We ran r2SCAN on a (110)-oriented TiRhGe surface (space group Ima2) and found that its work function is 4.07 eV.

When a (011̄1)-oriented ScTi₂N₂ surface (space group P3̄m1) is calculated with r2SCAN+rVV10, the work function is 3.08 eV.

When a (112̄1)-oriented PrAg₂Al₃ surface (space group P6/mmm) is calculated with r2SCAN, the work function is 4.14 eV.

We ran r2SCAN on a (213̄0)-oriented Nb₂AuAl₃ surface (space group P6₃/mmc) and found that its work function is 4.33 eV.

We ran r2SCAN on the (301) surface of Al7RhTi8N16 (space group P-1) and found that its work function is 2.95 eV.

When a (010)-oriented Sc₂Ir₃Ge₅ surface (space group Ibam) is calculated with r2SCAN, the work function is 4.30 eV.

When a (123)-oriented La₃Zn₂Ga₉ surface (space group Immm) is calculated with r2SCAN, the work function is 3.82 eV.

We ran r2SCAN on a (114)-oriented Sr₃Au₄Ga₄ surface (space group Immm) and found that its work function is 3.43 eV.

When a (114)-oriented TaNb₂B₄ surface (space group Immm) is calculated with r2SCAN, the work function is 3.84 eV.

When a (310)-oriented Nb₅In surface (space group C2/m) is calculated with r2SCAN, the work function is 4.32 eV.

We ran r2SCAN on the (100) surface of HfTa3Ga2 (space group Fmm2) and found that its work function is 4.64 eV.

We ran r2SCAN on a (131)-oriented ZrZn₂Ge₂ surface (space group Cmcm) and found that its work function is 4.42 eV.

We ran r2SCAN on a (110)-oriented HfTiRh₂ surface (space group P4/mmm) and found that its work function is 4.17 eV.

When a (111)-oriented La₅B₂N₆ surface (space group C2/m) is calculated with r2SCAN, the work function is 1.72 eV.

When a (100)-oriented Pd₅Se₂ surface (space group C2/c) is calculated with r2SCAN, the work function is 5.04 eV.

We ran r2SCAN on a (0001)-oriented Sc₃N₂ surface (space group R3̄m) and found that its work function is 3.67 eV.

We ran LDA on a (213̄0)-oriented Y₃GeN₂ surface (space group P6₃/mmc) and found that its work function is 2.68 eV.

We ran r2SCAN on the (110) surface of AcZn (space group Pm-3m) and found that its work function is 2.97 eV.

We ran r2SCAN on a (113̄)-oriented SrPd₃Bi₂ surface (space group C2/m) and found that its work function is 4.02 eV.

When a (001)-oriented ThCoBC surface (space group P4/nmm) (without spin polarization) is calculated with r2SCAN, the work function is 3.14 eV.

When a (101)-oriented Pt₂Ge surface (space group I4/mmm) is calculated with r2SCAN, the work function is 5.06 eV.

When the (121) surface of CaNbO3 (space group Pnma) is calculated with r2SCAN+rVV10, the work function is 3.04 eV.

We ran r2SCAN on the (11-2) surface of Pd4AuB (space group C2/m) and found that its work function is 4.76 eV.

We ran PBEsol on a (112)-oriented HfPtSi surface (space group Pnma) and found that its work function is 4.47 eV.